DFT results

Within r²SCAN+rVV10, a surface O atom (bonded to Ge, and to Hf of the adsorbate; level with the adsorbate-free surface's top heavy atom) beside the adsorbed product of the step O-H* + Hf(NMe2)4 → O-Hf(NMe2)3* + HNMe2 on Ge(100)-2×1 surface saturated with H–Ge–Ge–OH dimers, all oriented the same way within a row (adsorbed at a surface density of 0.78 × 10¹⁴ per cm²) (remark: the product may have lower forms) is found to have an O-Ge bond distance of 1.77 angstrom and an interatomic distance of the O-Hf bond (substrate to adsorbate) of 1.93 angstrom.